Simulation summary

Compound & Space group & Case & Method & Result \\
\hline
CsPbCO3F & P-6m2 & +0.5% biaxial strain in the (0001) plane & PET-OMat-S (machine-learned potential) & E(ε) − E(0) 0.245 meV per atom; average of the two in-plane principal stresses (tension taken as positive) 0.412 GPa \\
InAg & P6_3/mmc & - & HSE06 & frequency of the lowest Γ-point optical mode (negative values denote imaginary frequencies) 84.52 cm-1 \\
La4Pt4IBr3 & Cm & - & HSE06+D3(BJ) & calculated band gap 1.51 eV \\
Sc3NbO & Pm-3m & - & HSE06 & near-Fermi-level density of states (DOS, window half-width ≈ 0.4 eV) 0.803 states/eV per atom \\